First-principles data

| Formula | Symmetry | Case | Theory | Remark | Result |
|---|---|---|---|---|---|
| Au3Cu2Ge (gold copper germanide) | P4/mmm, No. 123 | - | r2SCAN | - | D(E) averaged from about 0.2 eV below to about 0.2 eV above EF 0.299 states/eV per atom |
| Ti5NbCo4 intermetallic | P4/mmm, No. 123 | (110) surface plane, d_slab = 6.3 Å | r2SCAN | doubtful | D(E) averaged from about 0.2 eV below to about 0.2 eV above EF 0.652 states/eV per atom; DOS spin polarization near EF -3.57 %; largest local spin magnetic moment μ_spin 1.354 μ_B |
| BaMg2Si2 (barium magnesium silicide) | I4/mmm, No. 139 | (100) surface plane, d_slab = 6.9 Å | MVS | - | D(E) averaged from about 0.2 eV below to about 0.2 eV above EF 0.465 states/eV per atom |
| tantalum heminitride | P-31m, No. 162 | (11-20) surface plane, d_slab = 5.3 Å | PBEsol | - | D(E) averaged from about 0.2 eV below to about 0.2 eV above EF 0.863 states/eV per atom |
| UTcC2 | Pnma | (001) surface, 5.5 Å film | r2SCAN+SOC | - | D(E) averaged from about 0.2 eV below to about 0.2 eV above EF 1.316 states/eV per atom |
| BaMg2PtAu intermetallic | I4mm, No. 107 | (100) surface plane, d_slab = 8.7 Å | r2SCAN | - | D(E) averaged from about 0.2 eV below to about 0.2 eV above EF 0.401 states/eV per atom |
| SrAuGa2Sn intermetallic | Imm2, No. 44 | (100) surface plane, d_slab = 8.7 Å | PBEsol | doubtful | D(E) averaged from about 0.2 eV below to about 0.2 eV above EF 0.536 states/eV per atom |
| Ti3TaSn2 | P-3m1 | - | rVV10 | - | D(E) averaged from about 0.2 eV below to about 0.2 eV above EF 0.774 states/eV per atom |